D022 VNi3 by DFT-r2SCAN => α²F-weighted log-average phonon energy from r2SCAN 24.9 meV, λ⟨ω²⟩ (r2SCAN) 138 meV²